First-principles data

gallium(III) arsenide, substitutional gold impurity at the gallium site (Au_Ga)
functional: HSE06
PL FWHM (300 K, hole capture, initial charge -2): 0.20 eV

ZrS → Zr + S (gas phase)
functional: r2SCAN-D4//ωB97X-D3(BJ)
remark: not checked against measurements; a ground state's spin is unsure; an atom's spin-orbit lowering may be too small
BDE at 0 K: 5.86 eV

decomposition of chemisorbed or physisorbed HCHO to surface-bound HCO and H on Co/Si-terminated CoSi(100)
functional: rev-vdW-DF2
remark: this method missed its lab check
activation energy (E_a) relative to the adsorbed reactant state: 0.41 eV
E_a,app (from the gas-phase reactant): -1.06 eV

GaN, layered hexagonal, buckling suppressed by constraint, cation-site dopants Mg (16.7%) and Hf (16.7%), stress-free, one quasi-random Ga32Mg8Hf8N48 cell
functional: HSE06 on r2SCAN+rVV10 geometries
remark: this method missed its lab check
calculated bandgap (counting any defect levels): 2.58 eV

otherwise H-covered Ge(001)-2×1, reaction PH3(g) → PH2* + H* (dissociative adsorption) at the two atoms of one dimer (bare Ge and bare Ge), 2.56 nm² cell
functional: RPBE//r2SCAN+rVV10
remark: not checked against measurements
E_ads of the unreacted molecule (negative = bound): -0.41 eV
reaction energy from separated reactants to product: -1.01 eV

amorphous oxide with a metal composition of In:Ga:Zn = 4:1:1, Zn atom (bonded to 4 O; to 5 O without the defect; 1.90 Å from the defect) at an O vacancy (charge 0; the missing O was bonded to 3 In and 1 Zn; nearest metals Zn at 1.9 Å, In at 2.0 Å, In at 2.1 Å, In at 2.3 Å and In at 3.7 Å)
functional: r2SCAN
remark: such values missed their lab check; a learned potential made the glass; it may ionize in a larger cell; the sign means little, as η is near 1
nuclear quadrupole coupling constant C_Q of ⁶⁷Zn: 23.9 MHz
quadrupolar asymmetry: 0.92

low-density a-InGaZnO4 (ρ = 4.75 g/cm³), Ga atom (neighbours O at 1.79, 1.83 and 1.85 Å; nearest metal Ga at 2.90 Å; 1.86 Å from the defect) at an O vacancy (charge +1; the missing O was bonded to 2 Ga and 1 Zn; nearest metals Ga at 1.7 Å, Ga at 1.9 Å, Zn at 2.3 Å, Ga at 3.6 Å and In at 3.8 Å)
functional: LAK on r2SCAN geometries
remark: a learned potential made the glass; this form is never the stable one in HSE06
s-like net spin within the atom's PAW radius: 0.032 electrons
α minus β p-electron population in the atom's PAW sphere: 0.052 electrons
d component of the site-projected spin magnetisation (PAW sphere): 0.014 electrons

TiSi2(s) growth from the gas-phase reactants Ti(C6H6)2 + 2 SiCl4 + 4 H2 with 2 C6H6 and 8 HCl as gaseous by-products
functional: rev-vdW-DF2
remark: this method missed its lab check, putting depositions too far uphill
reaction energy (electronic): 4.35 eV
Δ_rG at 200 °C, p_i = 1 bar for every gas: 2.13 eV
Δ_rG at 300 °C, p_i = 1 bar for every gas: 1.66 eV
Δ_rG at 400 °C, p_i = 1 bar for every gas: 1.20 eV

bare RuAl(110), surface Ru atom (bonded to 2 H, 6 Al and 4 Ru, and to B of the adsorbate; 0.2 Å above the adsorbate-free surface's top heavy atom) beside reacted B2H6 (split into B2H4 (on Ru) and 2 × H (on Ru)), coverage 1.00 per nm²
functional: r2SCAN+rVV10
remark: other products may be lower
distance from surface Ru to the bonded B atom of the adsorbate: 2.02 angstrom

4-atom Ti cluster on the bare GaN(10-10) surface, lowest heaped or upright form
functional: r2SCAN+rVV10
smallest Ti-Ti separation within the cluster: 2.50 angstrom
minimum distance to surface N atoms: 2.02 angstrom
overall charge state of the cluster from Bader charge analysis: 2.40 e
Hirshfeld-partitioned net spin moment on the supported cluster: 3.4 μB
adhesion energy relative to the free cluster frozen in its supported geometry (positive = bound): 8.46 eV

clean tungsten (110) surface, reaction [CH3O3S]* + HfCl4 → Cl* + [CH3O3S]HfCl3* at a full inhibitor layer of methanesulfonic acid (bound by MeSO3H → CH3SO3* + ½ H2; 6.1 per nm²), less one molecule per cell,, 1.48 nm² cell
functional: optB88-vdW//r2SCAN+rVV10
remark: not checked against measurements; an unconfirmed saddle
saddle-point energy relative to the isolated reactants: -0.59 eV
reaction barrier from the adsorbed state: 0.70 eV

rock salt AlN with Zn on 25% of the cation sites and Si on 25% of the cation sites, stress-free, one quasi-random Al24Zn12Si12N48 cell
functional: r2SCAN
remark: not checked against measurements
a: 4.077 angstrom

otherwise H-terminated Si(001)-(2×1), reaction Si2H6(g) → SiH3* + SiH3* (dissociative adsorption) at neighbouring atoms of two dimers in one row (bare Si and bare Si), 2.36 nm² cell
functional: transition-state theory on rev-vdW-DF2//r2SCAN+rVV10
remark: r2SCAN+rVV10 missed its lab check on barriers
log10(k/s⁻¹) from the adsorbed state at 800 °C: 11.0
log10(k/s⁻¹) from the adsorbed state at 1000 °C: 11.1

gas-phase reaction Si(CH3)3(N(CH3)2) + Si(O)(OSiH3)2 → Si(CH3)3(OSi(OSiH3)2(N(CH3)2)), second reactant: a molecular model of a silanone, which is an Si=O; surface modeled: silica
functional: PW6B95-D3(BJ)//ωB97X-D3(BJ)
remark: not checked against measurements
H(products) − H(reactants) at 298 K: -333.3 kJ mol⁻¹

adlayer of MoCp on Mo/N-terminated β-Mo2N(001), 1.62 nm² cell
functional: rev-vdW-DF2
remark: not checked against measurements; lies above a mixture of thinner and denser layers in rev-vdW-DF2
mean reaction energy per adsorbate for forming the adlayer from Mo(s), CH4(g) and H2(g), at 1.2 nm⁻²: 5.00 eV
mean reaction energy per adsorbate for forming the adlayer from Mo(s), CH4(g) and H2(g), at 2.5 nm⁻²: 4.87 eV

O_i in a-In-Ga-O (In:Ga = 3:1), at a site where it rests at charge 0 as a peroxide ion, with O bonded to In at 2.12 Å, In at 2.24 Å, and O bonded to In at 2.20 Å, In at 2.28 Å
functional: DD-PBE0
remark: a learned potential made the glass; not checked against measurements, and a related check on crystals missed; a single hole may be bound too weakly; one site in one model
effective two-electron correlation energy (U_eff): -0.77 eV

adsorbed SiFI on Si-terminated NiSi2(111)
functional: rev-vdW-DF2
remark: some starts fell apart, so it may be short-lived
net charge of the adsorbed species by Bader analysis: -0.11 e
adsorption-induced work function shift Δφ for a surface area of 1.15 nm² per adsorbate: 0.27 eV
highest harmonic vibrational frequency of the adsorbate: 790 cm⁻¹

the aqueous cleavage of the Si-O bond of Si(OH)2F-OSiH3 (a cluster model of SiO2) by water (helped by acetic acid), 3 further explicit waters, etchant at 1 mol/L, associative path
functional: ωB97M-V/SMD//B3LYP-D4
remark: this method missed its lab check
ΔE‡_elec(gas) contribution to ΔG‡ (25 °C): -19.7 kJ mol⁻¹
solvation part of ΔG_act (continuum model, T = 25 °C): 3.9 kJ mol⁻¹
ZPE contribution to ΔG‡ at 25 °C: 10.6 kJ mol⁻¹
thermal enthalpy term ΔH‡_therm of the Gibbs energy of activation at 25 °C: -3.3 kJ mol⁻¹
−TΔS‡ at 25 °C: 61.3 kJ mol⁻¹

the gas-phase dissociative ionization e⁻ + SiH2Me → SiHMe⁺ + H + 2 e⁻
functional: r2SCAN-D4//ωB97X-D3(BJ)
remark: not checked against measurements
thermodynamic threshold energy at 0 K: 11.21 eV

HF adsorbed at the bare WC(0001) surface terminated by W atoms, coverage 1.14 per nm², intact
functional: r2SCAN+rVV10
shortest F_ads–W_surf bond distance: 2.38 angstrom
largest change in F–H bond distance upon adsorption: 0.044 angstrom

an O vacancy with added Cl near the interface of amorphous Al2O3 on amorphous InGaZnO4, 5.1 Å into the amorphous Al2O3 from interface 1
functional: HSE06
remark: one site in one model; a nearby site is lower; a lower state of another sort isn't counted; a lower structure may be missing; not checked against measurements
binding energy with respect to atomic Cl (positive = exothermic binding) at E_F = E_V of amorphous InGaZnO4: 0.32 eV
E_bind of Cl (isolated-atom reference, positive = stable against loss of the atom), E_F at mid-gap of amorphous InGaZnO4: 1.63 eV
E_b(Cl) at E_F = E_C of a-InGaZnO4 (vs. free Cl atom, E_b > 0 means bound): 2.94 eV

amorphous oxide with a metal composition of In:Ga:Zn = 2:3:1, O atom (neighbours Ga at 1.96 Å (which has 3 O), Zn at 1.97 Å (4 O), Ga at 2.03 Å (5 O), In at 2.19 Å (5 O); 2.45 Å from the defect) at an O vacancy (charge +1; the missing O was bonded to 1 In and 2 Ga; nearest metals Ga at 1.8 Å, In at 2.3 Å, Ga at 2.6 Å, Ga at 3.4 Å and Ga at 3.8 Å)
functional: LAK on r2SCAN geometries
remark: a learned potential made the glass; this form is never the stable one in HSE06
s-like net spin within the atom's PAW radius: 0.016 electrons
α minus β p-electron population in the atom's PAW sphere: 0.070 electrons

gas-phase EI fragmentation pathway RhBr2 + e⁻ → RhBr + Br⁺ + 2e⁻
functional: r2SCAN-D4//ωB97X-D3(BJ)
remark: not checked against measurements
thermodynamic threshold energy at 0 K: 14.76 eV

*CH2NH → *CHNH + *H on NbSi2(10-12) (Si-terminated)
functional: harmonic transition-state theory on RPBE//rev-vdW-DF2
log10(k_f/s⁻¹) at 200 °C: 6.0
log10(k_f/s⁻¹) at 300 °C: 7.2
log10(k_f/s⁻¹) at 400 °C: 8.1
log₁₀(k_−1/s⁻¹), reverse step, per site with θ = 1 for each reacting adsorbate, T = 300 °C: 6.7
log10 of the reactive uptake coefficient per gas-surface collision at T = 300 °C: -1.4

the aqueous cleavage of the Si-N bond of SiF3-NHSiH3 (a cluster model of silicon nitride) by NH3, 3 further explicit waters, etchant at 1 mol/L, associative path
functional: DLPNO-CCSD(T)/CBS//B3LYP-D4 plus ωB97M-V/SMD solvation
remark: this method missed its lab check
ΔG(TS4) vs. separated reactants (Si–N cleavage, 25 °C): 0.8 kJ mol⁻¹
relative Gibbs energy of the post-reaction complex (25 °C, separated reactants as zero): -18.8 kJ mol⁻¹

the aqueous cleavage of the Ge-Ge bond of GeF3-GeH3 (a cluster model of germanium) by OH⁻, 3 further explicit waters, etchant at 1 mol/L, associative path
functional: LC-ωPBE-D3(BJ)/SMD//B3LYP-D4
remark: this method missed its lab check; ωB97M-V's barriers for Ge and SiGe are far above those from measured etch rates
effective activation Gibbs energy at 25 °C (maximum rise above the lowest preceding minimum, reactants included): 147.5 kJ mol⁻¹
log₁₀(k_TST/s⁻¹) per bond (25 °C, [etchant] = 1 M): -13.1

H-covered Si(001)-2×1, neutral N atom on Si's site, 2.36 nm² cell
functional: r2SCAN+rVV10
remark: this method missed its lab check
segregation energy from the ninth atomic layer to the top atomic layer, with that site's H gone to the gas as ½ H2 (negative if favourable): -1.37 eV

SiO2 on (1-100)-oriented GaN, O atom (bonded to 2 Si at 1.60 to 1.61 Å with an angle of 140°; 5.9 Å into the amorphous SiO2 from the interface) in a stack
functional: HSE06
remark: one small model of the interface
IAO partial charge on O in the ground state: -0.93 e

Al,Ge-codoped t-Hf0.5Zr0.5O2 (P42/nmc) with 12.5% Al and 6.25% Ge on the cation sublattice and 3.12% of O sites vacant for charge compensation, stress-free, one quasi-random Hf13Zr13Al4Ge2O62 cell
functional: r2SCAN+rVV10
remark: the tetragonal cell is distorted, and is tetragonal only on average
average volume per cation: 32.63 Å3

gas-phase dissociative ionization e⁻ + TiEt → Ti + C2H5⁺ + 2 e⁻
functional: B2GP-PLYP-D3(BJ)//ωB97X-D3(BJ)
remark: not checked against measurements; a ground state's spin is unsure
thermodynamic threshold energy at 0 K: 9.83 eV

CH3OH(ads) → CH2OH(ads) + H(ads) on Al-terminated γ-TiAl(110)
functional: RPBE//rev-vdW-DF2
remark: not checked against measurements
ΔE_rxn (species adsorbed separately): 0.26 eV

the gas-phase reaction WCl5(NiPr2) → WCl5 + NiPr2
functional: ωB97M-V//PBE0-D3(BJ) in PySCF
remark: not checked against measurements; unsure, as CCSD(T) disagrees; spin-orbit coupling is treated only roughly
reaction enthalpy for bond cleavage at 298 K: 157.0 kJ mol⁻¹